DFT results

| Crystal | Space group | System | Theory | Isotropic ¹³C hyperfine coupling constant [MHz] | Dipolar part of the ¹³C hyperfine interaction, (A∥ − A_iso)/2 [MHz] | net spin within the atom's Voronoi cell [electrons] | Spin-up minus spin-down s occupation in the atom's PAW sphere [electrons] | p-projected spin magnetization within the atom's PAW sphere [electrons] |
|---|---|---|---|---|---|---|---|---|
| 4H-SiC | P63mc | N on C's site next to a vacancy of C, 4H polytype, charge 0, spin 1/2, on the hexagonal site of C and the quasi-cubic site of C, about Cs symmetry, nucleus: C with 4 Si at 1.87 to 1.89 Å, 1.88 Å from the atom with the most spin, mean of 2 alike | HSE06 | 6.83 | 2.02 | 0.018 | 0.001 | 0.008 |